Calculated properties

PBEsol+D3 run on Rb6Tl3AsP2 (space group C2, No. 5) finished: computed band gap = 0.3 eV
SCAN+rVV10 run on Y2Ni6B, film, in (111) orientation,, thickness t ≈ 9 Å (ordered-cell indices) finished: computed band gap = 0.0 eV
HSE06 run on Ti6CO2 (space group Pnnm), (001) surface, 13.3 Å film finished: computed band gap = 0.0 eV
HSE12s run on RhPdBi4 (space group P4/mmm), (101) surface, 3.9 Å film finished: computed band gap = 0.0 eV
HSE03 run on ZrBrCl (space group P21/m, No. 11), two-dimensional structure, N = 2 layers finished: computed band gap = 0.8 eV
HSEsol run on Cd2HgS2Se (space group Imm2, No. 44), (010) slab, 4.2 Å slab finished: computed band gap = 2.4 eV
PBEsol+DMFT run on MnCo2Se6 (space group C2/m, No. 12), two-dimensional structure, N = 2 layers finished: computed band gap = 0.0 eV
GW (G₀W₀@r2SCAN) run on YScTa2O8 (space group P2, No. 3) finished: computed band gap = 6.2 eV
HISS run on SrCaNiZn (space group R3m, No. 160) finished: computed band gap = 0.0 eV
PBEsol run on TiIrAu (space group C2/m, No. 12), (100) slab, 8.7 Å slab finished: computed band gap = 0.0 eV
PBEsol+DMFT run on Ti2Si (space group I4/mcm, No. 140) finished: computed band gap = 0.0 eV
BEEF-vdW run on W4Mo2C3 (space group Cm) finished: computed band gap = 0.0 eV
HISS run on Sc5In2Al (space group I4/mmm, No. 139), (100) slab, 6.7 Å slab finished: computed band gap = 0.0 eV
PBEsol+DMFT run on SrNi2Si (space group Pmmn, No. 59), (100) slab, 4.0 Å slab finished: computed band gap = 0.0 eV
rVV10 run on InClBr2 (space group P1, No. 1), two-dimensional structure, N = 2 layers finished: computed band gap = 2.5 eV
HSE06 run on BaTeI (space group Immm, No. 71) finished: computed band gap = 1.8 eV
r2SCAN run on CoNiCu3 (space group R3m, No. 160) finished: computed band gap = 0.0 eV
HSE06 run on BaRhIrSn2 (space group I-4m2), (100) surface, 4.4 Å film finished: computed band gap = 0.0 eV
HSE06 run on Mn5Al (space group Cmmm, No. 65), (100) slab, 3.9 Å slab finished: computed band gap = 0.0 eV
HSE06 run on MgSn2As2 (space group R-3m, No. 166) finished: computed band gap = 0.0 eV
TASK run on Sr2MgSb2 (space group Cmc21, No. 36) finished: computed band gap = 2.0 eV
PBEsol run on ZrPd2Cu (space group Pmmn), (100) surface, 6.8 Å film finished: computed band gap = 0.0 eV
HSE06 run on CaCu9Cd2 (space group P4/mbm, No. 127), (100) slab, 8.3 Å slab finished: computed band gap = 0.0 eV
optB88-vdW run on ordered Sc0.6Ga0.4N, film, in (001) orientation,, film thickness ~8 Å, {110}-oriented with respect to the parent cubic axes finished: computed band gap = 0.0 eV
sX-LDA run on IrPTe (space group Pmn21, No. 31), (010) slab, 14.7 Å slab finished: computed band gap = 0.0 eV
PBEsol run on Nb2CP MAX phase, (11-20) slab, 6.5 Å slab finished: computed band gap = 0.0 eV
HSE06 run on Pb4CdSeS2Te2 (space group C2/m, No. 12) finished: computed band gap = 1.1 eV
HSE06 run on IrTe5, film, in (010) orientation,, ~8 Å thick, outermost Te replaced by S finished: computed band gap = 0.0 eV
HSE06 run on Ru4NiAl4Ge (space group Cm, No. 8) finished: computed band gap = 0.0 eV
HISS run on Y6Bi5Te (space group C2/m, No. 12), (010) slab, 6.6 Å slab finished: computed band gap = 0.0 eV
HSE06@PBE run on KHgSe (space group C2/m, No. 12), (001) slab, 21.7 Å slab finished: computed band gap = 1.3 eV
rVV10 run on URh2Ge2 (space group P4/nmm, No. 129) (remark: not the ground state) finished: computed band gap = 0.0 eV; vs observed: URh2Ge2 (phase not stated): band gap = 0 eV (a metal, no gap)